Calculated properties

a-Zr33.33O66.67, C_i, mean of the individual site values by HSE (remark: this method failed its lab check; a learned potential made the glass) => transition level above valence band (-2/-4) 4.05 eV, transition level below conduction band (-2/-4) 1.16 eV, transition level above valence band (+2/-1) 3.72 eV, transition level below conduction band (+2/-1) 1.49 eV, transition level above valence band (+2/-2) 3.68 eV, transition level below conduction band (+2/-2) 1.53 eV